First-principles data

formula, case, method, remark, (+2/0) defect level above EV of β-Ga2O3 [eV]
complex of one oxygen vacancy and 2 fluorine atoms near the interface of amorphous Al2O3 with the β-Ga2O3(-201) substrate, "at a depth of 1.1 Å inside the β-Ga2O3, measured from interface 1", r²SCAN, one site in one model; includes a wider rearrangement of the stack; involves a charge at which the stack's own anions bond to each other; the same calculation in HSE06 missed its lab check, 1.18